Simulation summary

At the r²SCAN level, a Zn atom (neighbours O at 1.86, 1.95 and 2.10 Å; H at 1.69 Å; nearest metal Zn at 2.70 Å; 1.69 Å from the defect) at an O vacancy holding one H (charge 0; as H on metal; the missing O was bonded to 1 In and 3 Zn; nearest metals Zn at 1.9 Å, Zn at 2.1 Å, Zn at 2.3 Å, In at 2.5 Å and Ga at 3.7 Å) in a-InGaZnO<sub>4</sub> (cooling rate 270 K/ps) (remark: not checked against measurements; a learned potential made the glass; the structure isn't a minimum in HSE06; the isotropic part lacks core polarization; this form is never the stable one in HSE06) shows an isotropic part of the ⁶⁷Zn hyperfine interaction of 15.5 MHz, a ⁶⁷Zn hyperfine principal value (smallest in magnitude) of 14.3 MHz, a ⁶⁷Zn hyperfine principal value (intermediate in magnitude) of 14.6 MHz and a principal value of A(⁶⁷Zn) with the largest magnitude of 17.6 MHz.

At the B3LYP-D4/C-PCM level, the reaction SiF<sub>3</sub>-OSn(OH)<sub>3</sub> + HF (aqueous Si–O cleavage, Sn silicate cluster model) (3 further explicit waters, etchant at 1 mol/L, associative path) (remark: this method missed its lab check; the metal has fewer neighbors than in many solids, so may react far more easily than its film; the metal may hold too few waters; forms with a further bridge, which can be much lower, were left out) shows a Gibbs free energy rise ΔG (25 °C, between the two barrier-defining points of ωB97M-V) of 27.8 kJ mol⁻¹.